DFT results

- tetragonal Ga3ZnAg4Ca2 [P-4m2, No. 115]: DFT (r2SCAN) (remark: elastically unstable) elastic constant (C11) 63.9 GPa, elastic constant (C12) 65.7 GPa, elastic constant (C13) 65.6 GPa, elastic constant (C33) 90.4 GPa, elastic constant (C44) 19.8 GPa, elastic constant (C66) 23.0 GPa